DFT results

* CuTlGeS4 (I-4): PBEsol bulk modulus B 37 GPa
* ScZnIn2 (P4/mmm): PET-OMAD-S (machine-learned potential) bulk modulus B 72 GPa
* FrCuO2 (Cmcm): PBEsol+U bulk modulus B 33 GPa
* In3Ga2AlP2As4 (P1): PBEsol bulk modulus B 66 GPa
* CsRb4I5 (Immm): PBEsol bulk modulus B 11 GPa
* RhIn2 (Fm-3m): PET-OMAD-S (machine-learned potential) bulk modulus B 101 GPa
* AuCuIn4 (P4/mmm): PET-MAD-S 1.6 (machine-learned potential) bulk modulus B 63 GPa
* CaZrIr (P4/nmm): PBEsol bulk modulus B 75 GPa
* Ca3Al4Cd2 (P-62m): MACE-MPA-0 (machine-learned potential) bulk modulus B 39 GPa
* CdZn3Se2Te2 (Pm): Stillinger-Weber (force field) bulk modulus B 64 GPa
* AuSeCl (P-1): optPBE-vdW bulk modulus B 18 GPa
* TaW5 (Cmmm): LDA bulk modulus B 325 GPa
* Sc4GeSe2S (P2/m): PBEsol bulk modulus B 90 GPa
* Mg3Sc4Zr (P4/mmm): PBEsol bulk modulus B 55 GPa
* Nb5TiCN5 (P3m1): PET-OMat-S (machine-learned potential) bulk modulus B 292 GPa
* SnSi7 (R3): PET-OMAD-S (machine-learned potential) bulk modulus B 70 GPa
* BaZrIr (P4/nmm): PBEsol bulk modulus B 51 GPa
* ScHfRuNi (F-43m): PBEsol bulk modulus B 164 GPa
* BeInAlTeSe3 (P1): r2SCAN bulk modulus B 44 GPa
* GeSnS2Se2 (Cm): rVV10 bulk modulus B 37 GPa
* KNaZn3O4 (Cm): PBEsol bulk modulus B 82 GPa
* Cd2Ge2BiAs3 (C2): PET-MAD-S 1.6 (machine-learned potential) bulk modulus B 54 GPa
* HfMnAu4 (P4/mmm): PBEsol bulk modulus B 160 GPa
* HfIrSi2 (Pmn21): PBEsol bulk modulus B 186 GPa
* half-Heusler HfCoBi (F-43m): PET-OMat-S (machine-learned potential) bulk modulus B 119 GPa
* Ag2TlBiCl6 (R3): PBEsol bulk modulus B 29 GPa
* Ag2ZnSiSe4 (Pc): PET-OMAD-S (machine-learned potential) bulk modulus B 58 GPa
* BeHg2S3 (Imm2): PBEsol bulk modulus B 69 GPa
* TiZn6Rh (Fm-3m): PBEsol bulk modulus B 128 GPa
* InAl5As4Sb2 (P3m1): PET-OMAD-S (machine-learned potential) bulk modulus B 58 GPa
* MnRuRhGe (F-43m): HSE12 bulk modulus B 218 GPa
* SrAuZn2Sn (Imm2): PET-MAD-S 1.6 (machine-learned potential) bulk modulus B 59 GPa